When the reaction Ru(CH2CHCHCH2)(PhEt)* → Ru(PhEt)* + CH2CHCHCH2* on Ru(0001) precovered with 7.5 NH per nm² (1.59 nm² cell, PhEt: ethylbenzene) is calculated with r2SCAN+rVV10//rev-vdW-DF2 (remark: the same calculation in rev-vdW-DF2 missed its lab check on clean surfaces' barriers; an adsorbate's ring lies on the surface, and has nearly left its metal; the layer has a lower arrangement that the search missed; the barrier may be far too high, as the path may not begin at the reactant's lowest pose; a lower path may have been missed; only an estimate, as no saddle converged), the activation barrier from the adsorbed reactant is 2.05 eV.